Computed values

When the (110) face of maricite sodium cobalt(II) phosphate is calculated with r2SCAN+rVV10 (remark: about 0.3 eV less on a face of like energy), the E_vac − E_CBM (semilocal DFT) is 4.36 eV and the ionisation energy I at the semilocal level is 6.18 eV.